DFT results

The (001) surface of Ni in Fm-3m (3.5 Å film) was studied in PBEsol, where its surface energy equals 2.62 J/m^2. Measurements on Ni (Fm-3m) find a mean surface energy of 2.385 J/m² (high temperature, printed temperature unit doubtful).